First-principles data

Compound	Space group	Functional	Remark	ΔEf [eV atom⁻¹]
Zr3Hf3Y4O18	Cm, monoclinic	HSE	doubtful: it includes the strain energy of another functional's geometry	-3.6
Pb2Ba3Ge2	Immm, orthorhombic	GGA-PBEsol	-	-0.5